{"formula": "4H-SiC(0001) surface functionalized with one OH at each top-layer Si site", "case": "N atom (in C8H26N4Zr; bonded to H, 2 C and Zr; donating an H bond to O; one of 2 alike) of reacted Zr(NMe2)4 (turned into C8H26N4Zr (with H2 from the slab, on O)), areal coverage of 1.02 per square nanometer", "xc": "PBEsol ΔSCF on r2SCAN+rVV10 geometries", "remark": "not checked against measurements; an idealized termination; other products may be lower", "change in N 1s binding energy from that of N bonded to 2 C and Zr in tetrakis(dimethylamino)zirconium vapour [eV]": 0.87}
{"formula": "amorphous ZrSiO4 network", "case": "reaction Zr-O + H2O → Zr-OH + H-O of one molecule with one Zr-O bond, at one 2.02 Å bond picked for a low product, with the attacked Zr bonded to 6 O, and the leaving O to 3 Zr at angles of 92° and 159° to the bond, in the product", "xc": "r2SCAN+rVV10", "remark": "a learned potential made the glass; other bonds change too; the attacked bond doesn't fully break", "Zr···O separation of the attacked centre and the leaving atom [Å]": 2.19, "Zr···O separation of the attacked centre and the guest molecule's O [Å]": 2.15, "internuclear distance r from the transferred H to the O of the attacking molecule [Å]": 3.02, "separation between the departing oxygen and the hydrogen being transferred [Å]": 0.98}
{"formula": "gaseous OsH3", "case": "name: osmium trihydride", "xc": "ωB97M-V without VV10//ωB97X-D3(BJ)", "remark": "not checked against measurements", "electronic contribution to the mean static polarizability [Å³]": 6.40}
{"formula": "α-Al2O3", "case": "Ni incorporated on the Al sublattice, charge state -1, 2 unpaired electrons, free-carrier scattering neglected, directionally averaged", "xc": "HSE06 (partly with r2SCAN force constants) + T-matrix and Boltzmann transport", "remark": "the same calculation in r2SCAN missed its lab check on dopants that give free carriers; the defect's scattering is probably a little low; leaves out scattering by the defect's spin or reorientation", "lattice thermal conductivity (LTC) with 1 × 10^17 defects/cm^3 at T = 300 K [W/mK]": 37.3, "κL at 300 K with 1 × 10¹⁸ defects/cm³ [W/mK]": 37.3, "lattice thermal conductivity at 300 K for a defect concentration of 1 × 10¹⁹ cm⁻³ [W/mK]": 36.7, "phonon thermal conductivity at 300 K and a defect density of 1 × 10²⁰ cm⁻³ [W/mK]": 32.3, "lattice thermal conductivity κL (300 K, 1e21 defects/cm³) [W/mK]": 20.7}
{"formula": "H + C system (two neutral atoms in free space)", "case": "unrestricted formalism, lowest electronic state obtained", "xc": "scalar-relativistic MP2", "remark": "unlike r2SCAN's", "net number of unpaired spins at a separation of 0.25 Å": 1, "net number of unpaired spins at a separation of 0.3 Å": 1, "net number of unpaired spins at a separation of 0.35 Å": 1, "net number of unpaired spins at a separation of 0.4 Å": 1, "net number of unpaired spins at a separation of 0.45 Å": 1, "net number of unpaired spins at a separation of 0.5 Å": 1}
{"formula": "heavily doped InP (F-43m) with 3.12% substitution of In by Cd ([Cd] = 6.1×10²⁰ cm⁻³)", "case": "periodically arranged neutral impurities, cell dimensions from r2SCAN+rVV10 for the undoped crystal, no spin-orbit interaction", "xc": "r2SCAN meta-GGA", "remark": "not checked against measurements", "VBM energy of the doped crystal relative to the pristine VBM, after alignment at the host cores [eV]": 0.078, "Bloch character retained by the valence band edge [%]": 97, "VBM weight on Cd [%]": 2.2, "doping-induced conduction band edge shift (aligned at the host cores) [eV]": 0.060, "retained spectral weight at the conduction band minimum (CBM) [%]": 99, "Cd-projected weight of the conduction-band edge [%]": 0.7}
{"formula": "acetic acid adsorbed on fluorinated β-Ga2O3(010), with 2.9 terminal F and 8.7 bridging F per nm²", "case": "adsorbed as the whole molecule, 0.73 per square nanometre", "xc": "HSE06-D3//r2SCAN+rVV10", "remark": "not checked against measurements; the surface is metastable, as it has a lower form", "E_ads (negative for stable adsorption) [eV]": -1.71}
{"formula": "substitutional Cl on the Si site at the Σ3 (112)[1-10] symmetric tilt grain boundary in CoSi2 (fluorite structure)", "case": "one segregated atom for every 1.04 nm² of boundary", "xc": "DFT (PBEsol)", "remark": "not checked against measurements; the fracture surfaces are metastable", "change in Griffith work of interfacial separation per solute atom (Rice-Wang, negative if embrittling), solute kept at the site where cleavage finds it [eV]": -2.25}
{"formula": "reaction Ru(acac)2(CO)2* → Ru(acac)2(CO)* + CO* on Ru(0001)", "case": "acac: acetylacetonate", "xc": "harmonic transition-state theory on r2SCAN+rVV10//rev-vdW-DF2", "remark": "the same calculation in rev-vdW-DF2 missed its lab check on barriers", "decadic logarithm of the forward rate coefficient in s⁻¹ at 200 °C": 9.8, "decadic logarithm of the forward rate coefficient in s⁻¹ at 300 °C": 10.4, "decadic logarithm of the forward rate coefficient in s⁻¹ at 400 °C": 10.8, "lg(k_rev/s⁻¹) at 300 °C, site-normalised, unit coverages": -4.0, "base-10 logarithm of the reactive sticking coefficient at 300 °C": 0.0}
{"formula": "the gas-phase dissociative electron attachment e⁻ + MgFCl → MgF⁻ + Cl", "xc": "r2SCAN-D4//ωB97X-D3(BJ)", "remark": "not checked against measurements", "0 K thermochemical threshold energy [eV]": 3.46}
{"formula": "clean (10-10) surface of AlN", "case": "surface Al atom (bonded to 3 N, and to Cl of the adsorbate; 0.1 Å below the adsorbate-free surface's top heavy atom) beside reacted SiCl4 (split into Cl3Si (on Al and N) and Cl (on Al)), areal coverage of 1.08 per square nanometer", "xc": "HSE06 ΔSCF on r2SCAN+rVV10 geometries", "remark": "its lab check passed, but had no case like this; other products may be lower", "Al 2p3/2 binding energy shift relative to the substrate peak [eV]": 0.47}
{"formula": "amorphous SiO2 with a surface OH density of 4.1 nm⁻²", "case": "W atom (in F4W; bonded to 4 F, and to 2 O of the surface) of the adsorbed product of the step O-H* + O-WF5* → (O)2WF4* + HF (earlier: WF6 binds at O-H and loses F as HF), areal coverage of 0.69 per square nanometer", "xc": "r2SCAN on r2SCAN+rVV10 geometries", "remark": "one small patch, and a learned potential made the glass; the surface is metastable, as it has a lower form; the product may have lower forms; less sure, as electrons probably drifted into a level that the hole pulls down", "QTAIM charge of W in the presence of the core hole, including the hole's charge [e]": 3.15, "gain in QTAIM electron population of the adsorbate due to the core hole (exaggerates the charge transfer)": 0.66}
{"formula": "diamond-cubic Ge", "sg": "Fd-3m", "case": "Zn at an interstitial site, net magnetization 1 μB (q = +1), 0 μB (q = 0)", "xc": "r2SCAN meta-GGA", "remark": "such values missed their lab check", "relaxation energy in charge state +1, from the equilibrium geometry of charge state 0 [eV]": 0.01, "Huang–Rhys factor in charge state +1, starting from the geometry of charge state 0": 0.48, "energy of the effective phonon mode at charge +1, 1D configuration coordinate for the +1/0 transition [meV]": 20, "relaxation energy in charge state 0, from the equilibrium geometry of charge state +1 [eV]": 0.01, "Huang–Rhys factor in charge state 0, starting from the geometry of charge state +1": 0.47, "energy of the effective phonon mode at charge 0, 1D configuration coordinate for the +1/0 transition [meV]": 20}
{"formula": "C2H5(a) → CH3(a) + CH2(a) on the nickel (111) surface", "xc": "rev-vdW-DF2", "remark": "not checked against measurements", "reaction energy E_rxn, non-interacting separate adsorbates [eV]": 0.04}
{"formula": "gas-phase reaction Hf(NHEt)(NMe2)3 → HfH(NMe2)3 + HN=CHMe", "xc": "transition-state theory on CCSD(T)//PBE0-D3(BJ)", "remark": "not checked against measurements; the saddle lies below the separated products", "log10 k_uni (s⁻¹) in the high-pressure limit at 200 °C": -5.7, "log10 k_uni (s⁻¹) in the high-pressure limit at 300 °C": -2.4, "log10 k_uni (s⁻¹) in the high-pressure limit at 400 °C": -0.1}
{"formula": "H-terminated GaN(0001)", "case": "reaction NH3(g) + H* → NH2* + H2(g) (exchange with a surface group; the molecule's H atom bonds to the surface group's H atom, and the rest of the molecule stays on the surface) at a surface Ga atom, three out of four top-layer atoms carry H, 1.05 nm² simulation cell", "xc": "transition-state theory on r2SCAN+rVV10", "remark": "not checked against measurements", "log10 of the number of barrier crossings per second per free site from the gas at 1 Torr, 900 °C": 4.9, "log10 of the number of barrier crossings per second per free site from the gas at 1 Torr, 1100 °C": 4.8, "lg(k/s⁻¹), adsorbed state → TS, at 700 °C": 5.5, "lg(k/s⁻¹), adsorbed state → TS, at 900 °C": 7.0, "lg(k/s⁻¹), adsorbed state → TS, at 1100 °C": 8.0}
{"formula": "wurtzite Ga0.75Sc0.25N with In on 16.7% of the cation sites", "case": "stress-free, one quasi-random Ga28Sc12In8N48 cell", "xc": "DFT (PBEsol)", "remark": "not checked against measurements", "electromechanical coupling factor kt² [%]": 6.8}
{"formula": "TaP", "sg": "I41md", "case": "free-standing 1.09 nm thick (112) film, 10 atomic layers, unlike faces with the top one Ta-terminated", "xc": "RPBE on rescaled r2SCAN geometries", "remark": "functionals differ widely on its moments", "max. site magnetic moment [μ_B]": 0.07, "minimum local magnetic moment (negative if antiparallel to the largest) [μ_B]": -0.01, "net magnetic moment per 20-atom cell (sum of atomic moments) [μ_B]": 0.12}
{"formula": "O vacancy in a stack of orthorhombic Hf0.5Zr0.5O2 between W(001) electrodes with 6.0 more O per nm²", "case": "1.4 Å from the outermost atomic plane of the electrode at interface 2, coordinated by 1 Hf and 2 W, 7.5×10¹³ cm⁻²", "xc": "LAK", "remark": "one site in one model; the defect moves or rebonds away from this site; includes another atom's leaving its site; not checked against measurements", "formation energy at the Fermi energy of the electrode, using the O2 molecule as the chemical potential reference [eV]": 3.95, "ΔE_scav for O from this site to an interstitial position in the bulk-like part of the electrode (< 0 favourable) [eV]": 4.25, "energy change on moving this site's O atom to the closer interface (negative if energetically favorable) [eV]": 1.05}
{"formula": "Al3Sc thermal ALD on Al/Sc-terminated Al3Sc(111) using ScI3 followed by AlH3(N(CH3)3)", "case": "doses: 10 Pa for 2 s then 100 Pa for 10 s, with 5 s purges", "xc": "a mean-field microkinetic model on rev-vdW-DF2 (worse than guessing on published processes)", "remark": "this model missed its lab check; some by-products' volatility is assumed; saturation is unsure, as dense layers rebuild the surface; by-products leave only because the model's crowding weakens their binding; the cycles deposit an excess of the co-reactant's metal, off the film's composition, with solid AlN favoured; the co-reactant alone keeps depositing its own metal", "net growth per cycle of aluminum at a deposition temperature of 400 °C [atoms/nm²]": 4300, "net growth per cycle of scandium at a deposition temperature of 400 °C [atoms/nm²]": 2.5}
{"formula": "Pca2₁ HfO2", "case": "film orientation (101), biaxial strain +3%, domain state: single, tensor axes: 1 = long axis, 3 = P direction from the fluorite reference", "xc": "DFT (PBEsol)", "remark": "not checked against measurements", "elastic stiffness C11 [GPa]": 235, "elastic stiffness C22 [GPa]": 366, "elastic stiffness C33 [GPa]": 359, "elastic stiffness C23 [GPa]": 97, "elastic stiffness C13 [GPa]": 53, "elastic stiffness C12 [GPa]": 59}
{"formula": "HfF4(100) with a single HfF4 unit added", "case": "reaction Hf* + 4 F* + HCOOH(g) → HfF3(HCOO)(g) + HF(g) at the added Hf atom (originally bonded to 6 F), surface area of 1.52 nm² per cell", "xc": "rev-vdW-DF2//r2SCAN+rVV10", "remark": "r2SCAN+rVV10 missed its lab check on which materials etch", "overall reaction energy per removed atom [eV]": 1.64}
{"formula": "wurtzite-type Al0.75Sc0.25N containing Hf at 6.25% of cation sites and charge-balancing cation vacancies at 2.08% of cation sites", "case": "unstressed, disorder represented by a single Al32Sc12Hf3N48 quasirandom cell", "xc": "r2SCAN meta-GGA", "longitudinal sound velocity v33^D [km s⁻¹]": 8.32}
{"formula": "AlH2(N(CH3)3) adsorbate on Co(0001)", "xc": "rev-vdW-DF2", "remark": "this method missed its lab check", "formation energy (reference phases: Al(s), CH4(g), NH3(g), H2(g)) [eV]": 0.11}